Task: estimate the MACE-MPA-0 (machine-learned potential) result for AlSc3O6 [R3, rhombohedral] (remark: without LO-TO splitting).
Answer: highest optical phonon frequency at Γ 642 1/cm

Q: What does GGA-PBE give for Ga4C [Pm-3m, cubic] (remark: without LO-TO splitting)?
A: The highest optical phonon frequency at Γ is 299 1/cm.